Computed values

TiZrO4 (C2/m), -3% uniaxial strain along [001] | PBEsol | median energy of the optical transitions: 6.652 eV | energy relative to the unstrained cell: 6.471 meV/atom | uniaxial stress, positive in tension: -4.896 GPa
monoclinic Bi3SbSe2Te4 (Pm) | r²SCAN+D3(BJ) | median energy of the optical transitions: 2.384 eV